| Compound | Space group | System | Theory | Calculated VBM–CBM gap [eV] |
|---|---|---|---|---|
| TiVW2 | Cmmm | - | HSEsol | 0.00 |
| CsKLi2Te2 | P-3m1 | - | DFT-LDA | 2.29 |
| CaIn2Te4 | I4/m | - | M08-HX | 3.85 |
| CoIrGe2 | Pmn2_1 | uniaxial strain ∥ [010]: +2% | DFT-LDA | 0.00 |
| NbRhPb | F-43m | - | MVS | 0.86 |
| N2Te3O | Cc | - | r2SCAN+D3(BJ) | 0.00 |
| SnGe2SiO8 | Cmmm | - | HISS+SOC | 5.13 |
| LaScSb | I4/mmm | - | HSE06 hybrid DFT | 0.00 |